compound & symmetry & system & method & remark & result \\
\hline
CdO & Fm-3m & - & rev-vdW-DF2 & - & DOS near EF (about ±0.2 eV) 0.247 states/eV per atom; average electron speed at the Fermi level 2.238 10⁵ m/s \\
wolframite NiO4W & - & -0.75% biaxial strain in the (010) plane & MACE-MPA-0 (machine-learned potential) & not the ground state & E_strained − E_unstrained 1.039 meV atom⁻¹; ⟨σ∥⟩ (tension positive) -1.988 GPa \\
CdZn4O5 & R3m & +2% biaxial strain in the (0001) plane & hybrid DFT (HSE06) & - & lattice parameter a 3.357 Å; unit-cell edge length c 40.03 Å; mass per unit volume 5.788 g/cc; average nearest-neighbor distance 1.995 Å; shortest O–neighbor distance in the first coordination shell 1.961 Å; longest O bond length in the first coordination shell 2.216 Å \\
Na2LiTlI4 & Cmmm & - & r2SCAN+D3(BJ) & doubtful: the cell and its end members may not have kept one structure & mixing enthalpy with respect to Cmmm Na3TlI4 and Cmmm Li3TlI4 -11.21 meV atom⁻¹ \\